First-principles data

## hexagonal VN (vanadium nitride) [P$\bar{6}$m2], vacancy-mediated Sc diffusion, on the V sublattice, in a pair with one V vacancy
RPBE on r²SCAN geometries results
remark: the same calculation in r2SCAN missed its lab check; a structure wasn't relaxed in its final electronic state
activation energy of diffusion at a fixed vacancy concentration: 1.80 eV